Simulation summary

HSE06 predicts that a gallium vacancy near the interface of Al2SiO5 with the (0001) surface of GaN (interface 1: Ga-polar GaN(0001) against Al2SiO5, site 6.1 Å into GaN with 4 N neighbours) (remark: one site in one model; the defect moves or rebonds away from this site; not converged with the cell's size; this method missed its lab check) has an ε(+3/0) − E_VBM, a-Al2SiO5 of 1.69 eV and a trap depth below the conduction band of amorphous Al2SiO5, +3/0 transition of 4.03 eV.